Compound  Symmetry  Case  Functional  Remark  Result
Pd8 Pt2 Sn1  C2/m, No. 12  -  r2SCAN+rVV10  -  density of states within about 0.4 eV of the Fermi level 1.090 states/eV per atom
LaYMg4Cd2  P4/mmm  -  PBEsol  -  density of states within about 0.4 eV of the Fermi level 0.439 states/eV per atom; shear modulus (Hill average) 28.00 GPa; Young's modulus (Hill average) 70.05 GPa; elastic constant C11 90.26 GPa; elastic constant C12 17.31 GPa; elastic constant C13 33.84 GPa
Al8 C3 N4  R-3m, No. 166  -  revTPSS  -  density of states within about 0.4 eV of the Fermi level 0.094 states/eV per atom
ordered Hf<sub>0.75</sub>Zr<sub>0.25</sub>Se<sub>1.75</sub>Te<sub>0.25</sub>  P3m1, No. 156  neutral vacancy on the selenium sublattice (site 5 of 7), periodic cell with 36 atoms  optB86b-vdW  -  density of states within about 0.4 eV of the Fermi level 0.343 states/eV per atom
C2 Hf3 N5 Ti4  R3m, No. 160  -  LDA  -  density of states within about 0.4 eV of the Fermi level 0.336 states/eV per atom
Al2 Co1 Fe1  P4/mmm, No. 123  platinum-for-cobalt substitution, 1 out of 8  MS-PBEl  -  density of states within about 0.4 eV of the Fermi level 0.695 states/eV per atom; net spin moment of the cell 0.002 μB; largest spin moment on one atom 0.012 μB
Ag1 Nb1 Pd14  P4/mmm, No. 123  neutral niobium on the palladium site (site 5 of 5), periodic cell with 32 atoms  BEEF-vdW  -  density of states within about 0.4 eV of the Fermi level 0.824 states/eV per atom
β-tungsten diphosphide  -  -  r2SCAN+rVV10+SOC  -  density of states within about 0.4 eV of the Fermi level 0.167 states/eV per atom
BaMnAl3  Pm-3m  La substituting for Ba, 1 in 8  r2SCAN+rVV10+SOC  doubtful  density of states within about 0.4 eV of the Fermi level 0.335 states/eV per atom
Al1 Ca4 Cu3  Pmm2, No. 25  lithium-for-copper substitution (site 1 of 3), 1 out of 12  HISS  -  density of states within about 0.4 eV of the Fermi level 0.523 states/eV per atom
Al7 Sr3 Zn2  C2/m, No. 12  -  optPBE-vdW  -  density of states within about 0.4 eV of the Fermi level 0.371 states/eV per atom
Ca3 Fe1 O8 Pt1 Sr1  Amm2, No. 38  -  PBEsol  -  density of states within about 0.4 eV of the Fermi level 0.274 states/eV per atom; spin polarisation near the Fermi level -34.85 %; largest spin moment on one atom 2.916 μB
As5 Co3 La3 Ni3 P1  Cmme, No. 67  small pair separation  HISS  -  density of states within about 0.4 eV of the Fermi level 0.329 states/eV per atom
Au1 In2 Pd5  I4/mmm, No. 139  neutral vacancy on the gold sublattice, periodic cell with 32 atoms  HSE06  -  density of states within about 0.4 eV of the Fermi level 0.282 states/eV per atom
V3Al  Pm-3n  Re substituting for Al, 1 in 8  HSE06  -  density of states within about 0.4 eV of the Fermi level 0.998 states/eV per atom
TiAl2  I41/amd  W substituting for Ti, 1 in 8  SCAN  -  density of states within about 0.4 eV of the Fermi level 0.467 states/eV per atom
Mn2 Nb1 Zr1  Fm-3m, No. 225  tungsten-for-niobium substitution, 1 out of 8  r2SCAN+rVV10  -  density of states within about 0.4 eV of the Fermi level 0.686 states/eV per atom; spin polarisation near the Fermi level -42.70 %; largest spin moment on one atom 0.502 μB
IrAl3  P63/mmc  Li substituting for Ir, 12.5% Li  HSE06  -  density of states within about 0.4 eV of the Fermi level 0.201 states/eV per atom
N2 Ti1 V3  Imma, No. 74  -  PBEsol  -  density of states within about 0.4 eV of the Fermi level 0.811 states/eV per atom
Ca2 Cu1 Ge3 Zn4  C222, No. 21  -  r2SCAN  -  density of states within about 0.4 eV of the Fermi level 0.244 states/eV per atom
Al4 Ba1 Mg8  I4/mmm, No. 139  neutral aluminum on the magnesium site (10-fold site), periodic cell with 52 atoms  r2SCAN  -  density of states within about 0.4 eV of the Fermi level 0.367 states/eV per atom
N6 Sc8 Zr1  R-3, No. 148  oxygen-for-nitrogen substitution, x_O = 5.56%  HSE06  doubtful: the average over energy may be far from the value at the Fermi level itself, and can even change the other way  density of states within about 0.4 eV of the Fermi level 0.286 states/eV per atom
La5InTe4  I4/m  Se substituting for Te, 1 in 16  HSEsol  -  density of states within about 0.4 eV of the Fermi level 0.367 states/eV per atom
Al3 Ca2 Pt1  R-3m, No. 166  neutral interstitial carbon, periodic cell with 24 atoms  r2SCAN+SOC  -  density of states within about 0.4 eV of the Fermi level 0.407 states/eV per atom